Calculated properties

At the r2SCAN meta-GGA level, the (20-21) Pt2Si3 surface (space group #194) shows a surface energy of 1.22 J m⁻².